With r2SCAN meta-GGA, we obtain for Sr2N2I (P-1) a N(E) within ~0.4 eV of E_F of 0.403 states/eV per atom.
With r2SCAN meta-GGA, we obtain for neutral La_Mg in MgLaPd (P-62m) (supercell size: 27 atoms) a N(E) within ~0.4 eV of E_F of 0.725 states/eV per atom.
Calculations on Mg4Pt2Ag (R-3m) with TM yield a N(E) within ~0.4 eV of E_F of 0.347 states/eV per atom.
Calculations on neutral Ir_Ga (13-fold site) in SrIrRh2Ga4 (R-3m) (supercell size: 32 atoms) with HSE06 hybrid DFT yield a N(E) within ~0.4 eV of E_F of 0.373 states/eV per atom.
With vdW-DF3-opt2, we obtain for YCo2Si2 (I4/mmm) a N(E) within ~0.4 eV of E_F of 0.611 states/eV per atom.
With GFN1-xTB (tight binding), we obtain for SnGe4Si9 (R3m) a N(E) within ~0.4 eV of E_F of 0.117 states/eV per atom.
Calculations on S_N in Ti4InGeN2 (P-6m2) (1 out of 8) with r2SCAN meta-GGA yield a N(E) within ~0.4 eV of E_F of 0.583 states/eV per atom.
Calculations on In substituting for Ga (next to 1 N) in Ga7AlN5As3 (P3m1) (1 in 14) with r2SCAN meta-GGA yield a N(E) within ~0.4 eV of E_F of 0.080 states/eV per atom.
Calculations on BaSi2 (Cmmm) with DFT-LDA yield a N(E) within ~0.4 eV of E_F of 0.535 states/eV per atom.
With HSE06 hybrid DFT, we obtain for La3CSb (P63/mmc) a N(E) within ~0.4 eV of E_F of 0.701 states/eV per atom.
Calculations on Bi_As (9-fold site) in CaRh6As4 (P-6m2) (1 out of 12) with DFT (PBEsol) yield a N(E) within ~0.4 eV of E_F of 0.480 states/eV per atom.
With BEEF-vdW, we obtain for Pd_Pt (next to 11 Pt and 1 Rh) in RhPt8 (I4/mmm) (1 out of 24) a N(E) within ~0.4 eV of E_F of 1.693 states/eV per atom.